First-principles data

At the PBEsol level, the (001) surface of Lu2ZrO5 [Cmcm] (16.1 Å film) shows an EA of 1.35 eV.
According to PBEsol, chromium incorporated on the nickel sublattice (6-fold site) in MnNi<sub>5</sub>Se<sub>8</sub> [#119] (1 out of 10) has a unit-cell parameter a of 7.016 Å, a c lattice constant of 9.924 Å, an average of the 6 shortest interatomic distances from the doping site of 2.454 Å and a per-atom volume change ΔV/V<sub>0</sub> of 2.445 %.
At the HSE06 level, S substituting for P (next to 3 Nb and 3 Ti) in TiNb3C2P2 [P3m1] (1 in 8) shows an energy of substitution of -0.39 eV.
At the LDA level, a (1 0 0) slab of Ag<sub>3</sub>Cu [#129] (slab thickness = 7.1 Å) (remark: doubtful: it includes the strain energy of another functional's geometry) shows a surface energy σ of 1.69 J/m2.